{"compound": "BaCaPb2Sn4O12", "space_group": "P4/mmm", "method": "r²SCAN", "remark": "doubtful: the cell and its end members may not have kept one structure", "energy of mixing from BaPbSn2O6 and CaPbSn2O6 in the P4/mmm structure [meV/atom]": 3.678}